Simulation summary

Q: What does r²SCAN give for the (2 0 -1) monoclinic FeV2Se4 surface in No. 8 (top layer Se, then Se and Fe, from the bulk band edges)?
A: The electron affinity is 5.3 eV.

Q: What does r²SCAN give for the (0 1 0) triclinic BaRe2O8·H2O surface in No. 2 (top layer a half-occupied layer of O2H4, then O, from the bulk band edges)?
A: The electron affinity is 3.7 eV.

Task: estimate the HSE result for the (10-1) surface of CaBiO3 in P21/c (ending in O over O and O, from the bulk band edges).
Answer: electron affinity 3.7 eV

Q: What does r²SCAN give for the (0 0 1) tetragonal rubidium tetraperoxotantalate surface in No. 121 (top layer a half-occupied layer of Rb, then 2 O, from the bulk band edges)?
A: The electron affinity is 0.7 eV.

Q: What does r2SCAN+U give for the (10-14) surface of NiSnF6 in R-3 (ending in half a plane of F over half a plane of F and NiSnF2, from the bulk band edges)?
A: The electron affinity is 5.5 eV.

Task: estimate the HSE result for the (1 1 0) α-magnesium sesquicarbide surface (top layer Mg, then C, from the bulk band edges).
Answer: electron affinity 1.3 eV

Task: estimate the r2SCAN+U result for the (1 0 0) monoclinic Rb8Fe2O7 surface in No. 14 (top layer O, then Rb, from the bulk band edges).
Answer: electron affinity 0.5 eV

Q: What does r²SCAN give for the (1 0 0) tetragonal Ba9Ge4O surface in No. 87 (top layer BaO, then Ge, from the bulk band edges)?
A: The electron affinity is 2.0 eV.

Q: What does HSE give for the (0 0 1) tetragonal CaSiP2 surface in No. 92 (top layer 2 P, then Ca, from the bulk band edges)?
A: The electron affinity is 3.9 eV.

Task: estimate the HSE result for the (1 0 0) orthorhombic lead dichloride surface (top layer Cl, then Cl and Pb, from the bulk band edges).
Answer: electron affinity 3.3 eV

Q: What does HSE give for the (1 0 0) tetragonal CsSbClF3 surface in No. 121 (top layer a half-occupied layer of F, then a half-occupied layer of F and Sb2Cl, from the bulk band edges)?
A: The electron affinity is 2.0 eV.

Q: What does r²SCAN give for the (110) surface of HfNbO4 in I41md (ending in 2 O over HfNb, from the bulk band edges)?
A: The electron affinity is 4.1 eV.

Q: What does HSE give for the (10-10) hexagonal strontium manganite surface in No. 194 (top layer a half-occupied layer of Sr2O2, then 2 O, from the bulk band edges)?
A: The electron affinity is 2.1 eV.

Q: What does HSE give for the (1 1 0) monoclinic bismuth scandate surface (top layer a half-occupied layer of Sc, then O, from the bulk band edges)?
A: The electron affinity is 1.9 eV.

Q: What does HSE give for the (11-20) rhombohedral MgHgS2 surface in No. 160 (top layer MgHgS2, then MgHgS2, from the bulk band edges)?
A: The electron affinity is 4.6 eV.

Q: What does HSE give for the (1 1 -1) monoclinic Hg3ZrS2Cl6 surface in No. 14 (top layer Hg, then Cl, from the bulk band edges)?
A: The electron affinity is 4.0 eV.